Simulation summary

Within PBEsol+DMFT, orthorhombic Ti3Se (Cmcm) is found to have a largest persistent d-electron local moment in the paramagnet of 0.153 μ_B, a largest instantaneous d-electron local moment of 1.664 μ_B and a quasi-particle mass in units of the bare band mass of 1.221.